{"formula": "Fe1 Mn1 Ni2", "sg": "C2/m, no. 12", "case": "+2% uniaxial strain along [100], other dimensions held", "xc": "DFT (PBEsol)", "remark": "not the ground state", "total magnetic moment per atom [μB per atom]": 1.43}
{"formula": "Ag1 O3 Rb1 V1", "sg": "Cmcm, no. 63", "xc": "r2SCAN meta-GGA", "total magnetic moment per atom [μB per atom]": 0.17}